Computed values

trigonal CaHfMoO6 (space group P312) by GGA-PBE => effective mass of electrons 1.74 mₑ